Calculated properties

formula; system; method; remark; intensity-weighted mean harmonic frequency [cm-1]; harmonic frequency with H replaced by D [cm-1]
(101) surface of α-cristobalite SiO2 with 4.9 Q³ silanols/nm²; "band of the bend of CH bonded to two C and Ru (the 3rd highest in wavenumber of 3 such; 5 modes per cell) at the reacting site before the step O-Ru(EtCp)* + N2H4 → O-Ru(NHNH2)* + EtCpH (earlier: Ru(EtCp)(dmpd) binds at O-H and loses dmpd as Hdmpd; dmpd = 2,4-dimethylpentadienyl), 1.6 nm² cell"; r2SCAN+rVV10; such values missed their lab check in r2SCAN+rVV10; 855; 666